{"compound": "Ge3Sb3Y10", "space_group": "P-62m", "method": "DFT-r2SCAN", "400–700 nm absorption cross section per volume of a sphere in water in the small-particle limit [μm²/μm³]": 15, "700–1350 nm absorption cross section per volume of a sphere in water in the small-particle limit [μm²/μm³]": 6.1}
{"compound": "Ni6Pt5Ru", "space_group": "Immm", "method": "DFT-r2SCAN", "computed E_g^SOC [eV]": 0.00}
{"compound": "Ag5S6Sb", "space_group": "C2/m", "method": "DFT-r2SCAN", "bare conduction-electron plasma energy E_p [eV]": 2.14, "minimum unscreened ħω_p over polarizations [eV]": 1.87, "first (lowest) plasmon energy [eV]": 17.14, "solar absorptance α_s (opaque) [%]": 58, "fraction of daylight transmitted by a 10-nm-thick film [%]": 66, "spectral width of the hyperbolic regime [eV]": 0.00}
{"compound": "Ni6ZnIn", "space_group": "P4/mmm", "method": "r²SCAN with spin–orbit coupling", "magnetocrystalline anisotropy coefficient [MJ/m³]": 0.067, "E_MCA [meV per magnetic atom]": 0.0066, "anisotropy field B_a [T]": 0.56, "magnetic hardness parameter": 0.97, "theoretical limit of the magnetic energy product (BH)_max [kJ/m³]": 18, "spin-only saturation magnetization μ₀M_s [T]": 0.30}
{"compound": "Ge3O8Zn2", "space_group": "C2/m", "method": "r²SCAN with spin–orbit coupling", "valence-band spin splitting Δ_v [meV]": 0.00, "valence-band spin-splitting coefficient α [eV Å]": 0.00, "conduction-electron spin splitting [meV]": 0.00, "spin-splitting parameter α of the conduction band [eV Å]": 0.00}
{"compound": "La3YS4", "space_group": "Cmmm", "method": "DFT-r2SCAN", "Drude plasma frequency [eV]": 5.19, "square root of the mean-square Fermi velocity [×10⁵ m/s]": 6.60, "ρλ [×10⁻¹⁶ Ω m²]": 13.0, "lowest Drude plasma frequency [eV]": 5.17, "maximum Drude plasma frequency [eV]": 5.24, "product of bulk resistivity and mean free path (ρ_0λ) along the optimal axis [×10⁻¹⁶ Ω m²]": 12.8}
{"compound": "Sr6CaHf(BO3)6", "space_group": "R-3", "method": "DFT-r2SCAN", "zz component of the Sr electric-field-gradient tensor in its principal axis system [×10²¹ V/m²]": -6.22, "η of the EFG at Sr": 0.89, "Sr quadrupolar coupling magnitude [MHz]": 45.9, "position of the highest-frequency peak in the strontium NQR spectrum [MHz]": 7.13, "zz component of the Ca electric-field-gradient tensor in its principal axis system [×10²¹ V/m²]": -1.09, "η of the EFG at Ca": 0.00}
{"compound": "Cu6Pd", "space_group": "R-3m", "method": "DFT-r2SCAN", "Pd 4d partial density of states at the Fermi level per eV per Pd atom": 0.23, "Cu 3d partial density of states at the Fermi level per eV per Cu atom": 0.099}
{"compound": "HgI6Y2", "space_group": "P-31m", "method": "DFT-HSE06", "computed bandgap [eV]": 2.53}
{"compound": "Ir2La3Pt2Si4", "space_group": "Immm", "method": "DFT-r2SCAN", "mean net atomic charge of La from Bader analysis [e]": 1.62, "mean net atomic charge of Ir from Bader analysis [e]": -1.39, "mean net atomic charge of Pt from Bader analysis [e]": -1.61, "mean net atomic charge of Si from Bader analysis [e]": 0.28}
{"compound": "Br2Fr3I", "space_group": "P-3m1", "method": "r²SCAN+rVV10", "m* of holes parallel to the (001) plane [m_e]": 6.8}
{"compound": "PbSe3", "space_group": "P21/m", "method": "r²SCAN+rVV10", "computed direct gap E_g^dir [eV]": 0.36, "computed E_g^SOC [eV]": 0.25}
{"compound": "C15H18NOP", "space_group": "P21", "method": "r²SCAN+rVV10", "volume [Å^3/atom]": 9.3}
{"compound": "Co2Mn", "space_group": "Cmcm", "method": "DFT-r2SCAN", "Drude plasma frequency [eV]": 5.25, "square root of the mean-square Fermi velocity [×10⁵ m/s]": 5.40, "ρλ [×10⁻¹⁶ Ω m²]": 11.6, "lowest Drude plasma frequency [eV]": 4.92, "maximum Drude plasma frequency [eV]": 5.47, "product of bulk resistivity and mean free path (ρ_0λ) along the optimal axis [×10⁻¹⁶ Ω m²]": 10.7}
{"compound": "AcAm3Cr4O12", "space_group": "Pm", "method": "r²SCAN+U", "Cr 3d orbital occupancy per atom": 4.1, "centroid of the occupied Cr 3d PDOS (E_VBM = 0) [eV]": -3.24, "Ac 6d orbital occupancy per atom": 1.1, "centroid of the occupied Ac 6d PDOS (E_VBM = 0) [eV]": -4.65, "Ac 5f orbital occupancy per atom": 0.5, "centroid of the occupied Ac 5f PDOS (E_VBM = 0) [eV]": -4.09}
{"compound": "V3ICl7", "space_group": "P3m1", "method": "r²SCAN+U+rVV10", "crystal density [g/cm^3]": 3.19}
{"compound": "Y6NiZn5", "space_group": "Cmmm", "method": "DFT-r2SCAN", "wavelength of the dip in reflectivity [nm]": 390, "reflectivity at the dip wavelength [%]": 43}
{"compound": "CGeSc4Si", "space_group": "Cmcm", "method": "DFT-r2SCAN", "reflectance at 450 nm [%]": 43, "reflectance at 550 nm [%]": 48, "reflectance at 633 nm [%]": 49, "reflectance at 650 nm [%]": 50}
{"compound": "CoFeRhS4", "space_group": "P4122", "method": "DFT-r2SCAN", "Co local moment [μ_B]": -2.00, "Fe local moment [μ_B]": 3.64}
{"compound": "Ca2LaSb2", "space_group": "P-3m1", "method": "r²SCAN+rVV10", "La 5d orbital occupancy per atom": 2.2, "La 4f orbital occupancy per atom": 0.1, "E_F-referenced center of mass of the occupied La 4f partial DOS [eV]": -1.97, "Sb 5s orbital occupancy per atom": 1.6, "E_F-referenced center of mass of the occupied Sb 5s partial DOS [eV]": -9.55, "Sb 5p orbital occupancy per atom": 4.5}
{"compound": "GePtY", "space_group": "P-6m2", "method": "DFT-r2SCAN", "volume [Å^3/atom]": 19.9}
{"compound": "Mo3Sc2Si4", "space_group": "P21/c", "method": "DFT-r2SCAN", "d_NN(Si–Si) [Å]": 2.44, "shortest Mo–Si distance [Å]": 2.49, "shortest Sc–Si distance [Å]": 2.70}
{"compound": "Ag3Sr3Zn8", "space_group": "Immm", "method": "DFT-r2SCAN", "optical dielectric constant (real part, 633 nm)": -15, "imaginary permittivity ε″ at 633 nm": 14}
{"compound": "InPdPtY", "space_group": "P-3m1", "method": "DFT-r2SCAN", "reflectance at 450 nm [%]": 42, "reflectance at 550 nm [%]": 45, "reflectance at 633 nm [%]": 55, "reflectance at 650 nm [%]": 57}